| crystal | system | theory | remark | result |
|---|---|---|---|---|
| α-cristobalite SiO2(101) surface with 4.9 single silanol groups/nm² | reaction O-Nb(OEt)4* + H2O → O-Nb(OH)(OEt)3* + EtOH (co-reactant's ligand exchange; following O-H* + Nb(OEt)5 → O-Nb(OEt)4* + EtOH; the grafted Nb is bonded to one O and one OH of the surface), in-plane supercell area of 1.63 nm² | HSE06-D3(BJ)//r²SCAN+rVV10 | not checked against measurements | reactant Ead (negative for exothermic adsorption) -0.81 eV; energy of reaction ΔEr (reactants and products both separated) 0.49 eV; reaction energy ΔE at the best site sampled, with reactants and products at infinite separation 0.08 eV; reaction energy ΔEr before product desorption, referenced to the separated reactants -0.77 eV; desorption energy E_des of the gaseous product 1.26 eV |
| 2×1-reconstructed Si(100) surface with each dimer atom capped by a single hydrogen atom | reaction Si-H* + MgCp2 → Si-C5H5* + MgH(C5H5) (ligand's swap with surface hydrogen), in-plane supercell area of 1.18 nm² | r²SCAN+rVV10 | not checked against measurements | reactant Ead (negative for exothermic adsorption) -0.50 eV; energy of reaction ΔEr (reactants and products both separated) 1.24 eV; reaction energy ΔEr before product desorption, referenced to the separated reactants 0.91 eV; desorption energy E_des of the gaseous product 0.33 eV |
| (0001) surface of β-Si3N4 covered with NH2 (6.0 nm⁻²) and NH (6.0 nm⁻²) | reaction N-Zr(C5H5)(NMe2)2* + N2H4 → N-Zr(C5H5)(NMe2)(NHNH2)* + HNMe2 (co-reactant's ligand exchange; following N-H* + ZrCp(NMe2)3 → N-Zr(C5H5)(NMe2)2* + HNMe2; the grafted Zr is bonded to one NH of the surface), in-plane supercell area of 1.50 nm² | RPBE//r²SCAN+rVV10 | not checked against measurements | reactant Ead (negative for exothermic adsorption) 0.05 eV; energy of reaction ΔEr (reactants and products both separated) -0.20 eV; reaction energy ΔE at the best site sampled, with reactants and products at infinite separation -0.57 eV; reaction energy ΔEr before product desorption, referenced to the separated reactants 0.61 eV; desorption energy E_des of the gaseous product -0.81 eV |
| strained H/GaN(0001) (ε∥ = −1.5%, H-covered away from the active site) | reaction NH3(g) + CH3* → NH2* + CH4(g) (exchange with a surface group; the molecule's H atom bonds to the surface group's C atom, and the rest of the molecule stays on the surface) at a surface Ga atom, 0.75 ML H coverage, H on an adjacent Ga, 1.02 nm² surface cell | ωB97M-V//r²SCAN+rVV10 | not checked against measurements | pre-reaction adsorption energy, negative when bound -1.99 eV; E_rxn (separated products vs. separated reactants) -0.76 eV; energy of the adsorbed products relative to the separated reactants, before desorption -0.66 eV |